## CoPtCu in P3m1, +4.5% biaxial strain in the (0001) plane
PET-OMat-S (machine-learned potential) results
volume per atom: 13.8 A^3/atom

## Cs₂PbCdCl₆ in P4/mmm, +1% biaxial (001) strain at constant perpendicular cell length
GGA-PBEsol results
hole eff. mass (directional harmonic avg.): 0.259 m_e
energy relative to the unstrained structure: 1.062 meV/atom
average of the two in-plane principal stresses (tension taken as positive): 0.654 GPa

## Ag₂AuSn in Pmm2
MACE-MPA-0 (machine-learned potential) results
frequency of the lowest Γ-point optical mode (negative values denote imaginary frequencies): 42.21 cm-1

## hexagonal LiZnSb, pressurized to 1.5 GPa
GGA-PBE results
conduction-band effective mass: 0.12 m_e

## InGaAsSb in P3m1
GGA-PBEsol results
cell length a: 4.294 Å
lattice constant c: 7.151 Å
mass density: 5.545 g/cc
average distance from each atom to its closest neighbor: 2.610 Å

## TiTe₂, freestanding sheet
HSE results
remark: doubtful: this k-mesh is coarse for a metal
WF: 4.80 eV

## ordered SnS₁.₂₅Se₀.₇₅ in R3m, -2.25% uniaxial strain parallel to [11̄00]
LDA results
energy relative to the unstrained structure: 2.891 meV/atom
uniaxial stress (+ tensile, − compressive): -1.738 GPa

## Ba₂AlTaO₆ in P4/mmm, [100], [001] shear strain component = +3.6%
HSE06@PBE results
calculated min. direct gap: 3.111 eV

## LuNbMo₄ in F4̄3m
TPSS results
D(E) averaged from about 0.2 eV below to about 0.2 eV above EF: 0.513 states/eV per atom

## MoSeTe in P6̄m2
LDA results
conduction-band effective mass: 0.71 m_e

## Pb2ZrSnO6 in Fm-3m
vdW-DF-C09 results
conduction-band effective mass: 0.27 m_e

## Ca2ScNbO6 in I4/m
GGA-PBEsol results
formation energy per atom: -3.22 eV/atom